Computed values

Q: What does AM05 give for the Ta_Ca defect in CaRh3Sn2 (space group P6mm, #183) (1 in 6)?
A: The N(E) within ~0.4 eV of EF is 0.503 states/eV per atom.

Task: estimate the r²SCAN+D3(BJ)-ATM result for the neutral V_O defect (site 2 of 3) in Ta2O5 (space group Cmcm, #63) (42-atom cell, O-rich).
Answer: formation energy 6.01 eV

Q: What does PBEsol give for vanadium on the S site in BaMgS2O8 (space group R-3, #148) (25% V)?
A: The total spin moment per cell is 1 μ_B and the largest on-site spin moment is 0.261 μ_B.

Q: What does HLE17 give for the neutral V_Ir defect in SrMg8Ir4 (space group I4/mmm, #139) (52-atom cell) (remark: doubtful: the cell's symmetry or starting geometry may have kept it from a lower structure)?
A: The N(E) within ~0.4 eV of EF is 0.520 states/eV per atom.

Task: estimate the r²SCAN+rVV10 result for the (100) Ti2IrSi2 surface (space group P4/mbm, #127) (12.2 Å film).
Answer: workfunction 4.31 eV

Task: estimate the PBEsol result for the (11-20) Nb3PdS6 surface (space group R-3, #148) (5.8 Å film).
Answer: N(E) within ~0.2 eV of EF 0.354 states/eV per atom

Task: estimate the PBEsol+SOC result for the neutral P_Pt defect (11-fold site) in Pt5CdP (space group P4/mmm, #123) (28-atom cell).
Answer: N(E) within ~0.4 eV of EF 0.355 states/eV per atom

Q: What does HISS give for the (100) GdTe2 surface (space group P4/nmm, #129) (6.6 Å film)?
A: The computed energy gap is 0.00 eV.

Task: estimate the HSE06 result for a neutral Zn vacancy in ScZnGa5 (space group P4/mmm) (28-atom cell).
Answer: N(E) within ~0.4 eV of EF 0.298 states/eV per atom

Task: estimate the HSE06 result for double perovskite Sr2LuBiO6.
Answer: minimum interatomic distance 2.088 Å

Task: estimate the HSE06 result for the (101) Y5Sc4In4 surface (space group I4/m, #87) (4.4 Å film).
Answer: workfunction 2.59 eV

Q: What does SOGGA11 give for a neutral Rb antisite on the K site in RbKCa2Sb2 (space group P4mm) (periodic cell with 24 atoms)?
A: The computed width of the largest electronic gap close to EF is 1.753 eV and the computed gap between the highest occupied and lowest unoccupied levels is 1.753 eV.

Task: estimate the LDA result for the (100) PdPtGe surface (space group I-4m2, #119) (4.0 Å film) (remark: doubtful: it includes the strain energy of another functional's geometry).
Answer: surface formation energy 1.68 J/m2

Task: estimate the PBEsol result for Pb5Ge3O11 (space group P3, #143).
Answer: formation energy -1.45 eV per atom

Q: What does r²SCAN give for Cs2K2ZnSb2 (space group R-3m, #166)?
A: The cell length a is 6.348 Å and the c is 28.60 Å.

Q: What does SG4 give for RuBiAs (space group P21/c, #14)?
A: The N(E) within ~0.4 eV of EF is 0.646 states/eV per atom.

Q: What does BEEF-vdW give for the Au_Zn defect in LaZnNiGe2 (space group I-4m2, #119) (1 in 5)?
A: The N(E) within ~0.4 eV of EF is 0.397 states/eV per atom.

Task: estimate the PBEsol result for the neutral S_Te defect (site 1 of 2) in ordered ZnS0.625Se0.125Te0.25 (space group P3m1, #156) (64-atom cell, from the pure elements).
Answer: formation energy -1.17 eV

Q: What does HSE06 give for a (100) surface slab of NbMo2Al8 (about 14 Å thick (on the ordered crystal's own axes))?
A: The computed energy gap is 0.00 eV.

Q: What does PBEsol give for Mo4Mn5CrFe2 (space group C2/m)?
A: The formation energy is -0.08 eV per atom.

Q: What does PBEsol+D3(BJ) give for Na2CaSnBr6 (space group R3)?
A: The computed width of the largest electronic gap close to EF is 3.238 eV and the computed gap between the highest occupied and lowest unoccupied levels is 3.238 eV.

Task: estimate the PBEsol result for the (100) TaIr2Ga surface (space group I4/mmm, #139) (8.0 Å film).
Answer: workfunction 4.95 eV

Task: estimate the r²SCAN result for the neutral N_i defect in Au4In (space group C2/m, #12) (30-atom cell).
Answer: largest atomic shift in the host crystal 0.321 Å

Q: What does HSE06 give for the (110) YAgSnTe3 surface (space group P21/m, #11) (7.6 Å film)?
A: The mean NN distance is 2.863 Å, the geometric slab thickness excluding atomic radii is 6.874 Å and the minimum interatomic distance is 2.722 Å.

Task: estimate the r²SCAN result for the neutral In_Hf defect (next to 2 Hf, 2 In and 10 Zn) in Hf2Zn3In (space group Fmmm, #69) (36-atom cell, from the pure elements).
Answer: formation energy 1.31 eV

Q: What does r²SCAN give for the (100) surface of Pb4S2SeTe (space group C2/m) (14.0 Å film)?
A: The mean NN distance is 2.823 Å, the geometric slab thickness excluding atomic radii is 14.03 Å and the minimum interatomic distance is 2.624 Å.

Task: estimate the MS-B86bl result for the Hf_Al defect (site 1 of 2) in D022 NbAl3 (space group I4/mmm, #139) (1 in 27) (remark: doubtful: it includes the strain energy of another functional's geometry).
Answer: substitution energy 0.81 eV

Task: estimate the r²SCAN+D3(BJ)-ATM result for the O_F defect (next to 4 Rb) in Rb3PdF5 (space group P4/mbm, #127) (1 in 20).
Answer: substitution energy 4.62 eV

Task: estimate the HSE06 result for a neutral Cu-on-Ta antisite in TaCuGe2 (space group P4/nmm) (32-atom cell, from the pure elements) (remark: doubtful: it includes the strain energy of another functional's geometry).
Answer: formation energy 2.32 eV

Task: estimate the PBEsol result for SrCaSi (space group P31m).
Answer: computed gap between the highest occupied and lowest unoccupied levels 0.000 eV

Q: What does r²SCAN+SOC give for the (110) TaNb2Al surface (space group P4/mmm, #123) (7.2 Å film)?
A: The workfunction is 4.77 eV.

Task: estimate the PBEsol result for GdFeSi (space group P4/nmm, #129).
Answer: mean atomic volume 17.4 Å³/atom